Simulation summary

Q: What does r2SCAN give for YMn₂Si [R3m]?
A: The average DOS within approximately ±0.2 eV of the Fermi level is 0.695 states/eV per atom and the mean magnitude of the group velocity on the Fermi surface is 2.632 10⁵ m/s.

Q: What does PBEsol give for HoIn3 [Pm-3m]?
A: The unit cell dimension a is 4.560 Å, the theoretical density is 8.919 g/cm^3, the ⟨dNN⟩ is 3.225 Å and the smallest interatomic separation is 3.225 Å.
Measurements on it find a = 4.57 Å (ordered Cu3Au type).

Q: What does HSE12s give for K4PtP2 [R-3m] (remark: doubtful: a missing or small moment may come from starting with too little spin, or none)?
A: The average DOS within approximately ±0.4 eV of the Fermi level is 0.619 states/eV per atom.

Q: What does HSE06 give for the (0 0 1) surface plane of Mg₅MnPt₆ [Immm] (6.2 Å thin film) (remark: doubtful: it includes the strain energy of another functional's geometry)?
A: The surface energy per unit area is 1.55 J/m².

Q: What does HSE06 give for the (112̄0) surface plane of ZrAuIn [P6₃/mmc] (7.2 Å thin film)?
A: The electron work function is 4.26 eV.

Task: estimate the PBEsol result for Rb₂TaCl₆ [Fm3̄m] (remark: without LO-TO splitting).
Answer: highest optical phonon frequency at Γ 342 cm-1

Q: What does PBEsol give for a Pt-on-Fe substitution in MnFeIrAl [R3m] (1 in every 8 substituted) (remark: doubtful)?
A: The unit cell dimension a is 4.138 Å, the c-axis lattice parameter is 10.16 Å, the doped-site bond distance d_avg, averaged over the 8 nearest neighbours is 2.596 Å and the lattice volume change on a per-atom basis is 1.726 %.

Q: What does PBEsol give for a slab cut parallel to the (100) plane of AgCu₄Al₂ (thickness: approx. 8 Å, indexing: ordered cell, substitution: Rh for outermost Ag)?
A: The average DOS within approximately ±0.2 eV of the Fermi level is 0.371 states/eV per atom.

Q: What does rev-vdW-DF2 give for Nb₆CN₂ [P3̄1m]?
A: The average DOS within approximately ±0.2 eV of the Fermi level is 0.364 states/eV per atom.

Task: estimate the PBEsol result for a Mo-on-Ga substitution in 2H-GaAs (1 in every 18 substituted).
Answer: energy of substitution 2.89 eV

Q: What does PBEsol+DMFT give for a neutral vacant Fe site in Ba₃LaFe₂O₉ [P3̄m1] (30-atom simulation cell)?
A: The maximum dynamically screened moment of a d shell in the paramagnetic state is 3.012 μ_B and the instantaneous d-shell moment (maximum over sites) is 3.261 μ_B.

Q: What does r2SCAN give for a freestanding sheet of KOsOCl₄ [C2/m] (number of layers: 1) (remark: doubtful)?
A: The magnetic moment per atom is 0.07 μB/atom.

Q: What does r2SCAN give for Li substituting for Cd (site 1 of 7) in Cd7HgSe7Te [P3m1] (1 in 21)?
A: The unit cell dimension a is 4.359 Å, the c-axis lattice parameter is 28.61 Å, the doped-site bond distance d_avg, averaged over the 4 nearest neighbours is 2.566 Å and the lattice volume change on a per-atom basis is -0.998 %.

Q: What does r2SCAN+D3(BJ) give for a Bi-on-Te substitution (site 1 of 2) in Pt₄S₃Se₃Te₂ [P1] (1 in every 4 substituted)?
A: The energy of substitution is 0.32 eV.

Q: What does SevenNet-l3i5 (machine-learned potential) give for the (112̄0) surface plane of LaZnSi [P6₃/mmc] (4.2 Å thin film)?
A: The surface energy per unit area is 0.99 J/m².

Task: estimate the MACE-MPA-0 (machine-learned potential) result for Rb2Pd3S4 [Fddd].
Answer: formation enthalpy -0.74 eV/atom